DFT results

Formula & Symmetry & Case & Functional & Remark & Ionization energy [eV] \\
\hline
TiSnPtS$_{6}$ & R3 & nanosheet, 3L & DFT-LDA & doubtful: the cells may differ in a second way, such as a distortion that only some of them made, so their differences needn't come from the stated change & 6.62 \\